First-principles data

1. hydroxylated monoclinic HfO₂(001) surface (7.6 bridging OH/nm²), surface Hf atom (bonded to 6 O, and to F of the adsorbate; 1.1 Å below the adsorbate-free surface's top heavy atom) beside intact adsorbed MoF6, coverage 0.95 per nm²: r2SCAN+rVV10 (remark: at best metastable, as a reacted form is lower) min. Hf-O bond distance 2.04 Å, max. Hf-O bond distance 2.23 Å, bond length between surface Hf and adsorbate F 2.16 Å